Q: What does r²SCAN give for tetragonal BaLa₂PtO₅ in #127?
A: The bulk modulus K is 125 GPa.